Simulation summary

Nb2RhCo (space group P4/mmm), (110) surface, 7.9 Å film; r2SCAN+rVV10; average DOS within approximately ±0.2 eV of the Fermi level: 1.010 states/eV per atom
Y4RuCu3 (space group P4/mmm), (110) surface, 9.6 Å film; r²SCAN; average DOS within approximately ±0.2 eV of the Fermi level: 0.802 states/eV per atom
Pt7Ag4 (space group C2/m), (001) face, 13.4 Å thick film; HISS; average DOS within approximately ±0.2 eV of the Fermi level: 0.534 states/eV per atom
LaY4Au5 (space group P4/mmm), (110) face, 7.5 Å thick film; r2SCAN+SOC; average DOS within approximately ±0.2 eV of the Fermi level: 0.771 states/eV per atom
Au4ZnGe (space group Fddd), (010) face, 8.9 Å thick film; HSEsol; average DOS within approximately ±0.2 eV of the Fermi level: 0.322 states/eV per atom
ScFeAl2 (space group P4/mmm), (110) face, 8.3 Å thick film; DFT-LDA; average DOS within approximately ±0.2 eV of the Fermi level: 1.166 states/eV per atom; spin polarization near the Fermi level: -28.16 %; maximum spin magnetic moment on a single atom: 1.874 μB
Co3AgCu2 (space group P3m1), (11-20) face, 5.1 Å thick film; r²SCAN; average DOS within approximately ±0.2 eV of the Fermi level: 0.570 states/eV per atom; spin polarization near the Fermi level: -43.13 %; maximum spin magnetic moment on a single atom: 2.118 μB
IrNi3CuAl5 (space group P4mm); HSE; average DOS within approximately ±0.2 eV of the Fermi level: 0.242 states/eV per atom
discandium carbide (space group P-3m1), (11-20) face, 11.5 Å thick film; HSE; average DOS within approximately ±0.2 eV of the Fermi level: 0.494 states/eV per atom
Cr3Mn4 (space group I4/mmm), (001) face, 9.7 Å thick film; HSEsol; average DOS within approximately ±0.2 eV of the Fermi level: 0.575 states/eV per atom
As3Se4 (space group R-3m), free-standing 2D crystal, layer count 2; rVV10 (remark: doubtful); average DOS within approximately ±0.2 eV of the Fermi level: 0.419 states/eV per atom
MnN (space group I4/m), (110) surface, 15.8 Å film; r²SCAN; average DOS within approximately ±0.2 eV of the Fermi level: 0.681 states/eV per atom